DFT results

Compound  Case  Theory  Remark  log10 of the rate coefficient for molecular desorption in s⁻¹ at 150 °C  log10 of the rate coefficient for molecular desorption in s⁻¹ at 250 °C
amorphous SiO2 with 4.1 OH per nm²  (cyclopentadienyl)tris(dimethylamido)hafnium adsorbed on a full inhibitor layer of butylphosphonic acid (bound by BuPO3H2 + OH* → PC4H10O3* + H2O; 3.4 per nm²), 1.45 nm² cell  transition-state theory on ωB97M-V//r2SCAN+rVV10  not checked against measurements; one patch of a glass that a learned potential made; the slab has a lower form; with estimated vibrations  10.5  12.2